Computed values

| formula | space group | case | functional | result |
|---|---|---|---|---|
| LiBiOSe | P4/nmm | -1.5% biaxial strain in the (001) plane | AM05+SOC | energy relative to the unstrained structure 3.806 meV atom⁻¹; average in-plane stress (σ$_{xx}$ + σ$_{yy}$)/2 (tensile > 0) -2.304 GPa |
| BeTe | F-43m | +0.75% uniaxial strain along [001] | r2SCAN meta-GGA | energy relative to the unstrained structure 0.313 meV atom⁻¹; uniaxial stress (tension positive) 0.606 GPa |
| NaCaLaF$_6$ | P3 | -1% biaxial strain in the (0001) plane | GGA-PBEsol | energy relative to the unstrained structure 1.037 meV atom⁻¹; average in-plane stress (σ$_{xx}$ + σ$_{yy}$)/2 (tensile > 0) -1.278 GPa |
| BaMgOPo | P6$_3$mc | +3% biaxial strain in the (0001) plane | DFT-LDA | energy relative to the unstrained structure 13.99 meV atom⁻¹; average in-plane stress (σ$_{xx}$ + σ$_{yy}$)/2 (tensile > 0) 2.664 GPa |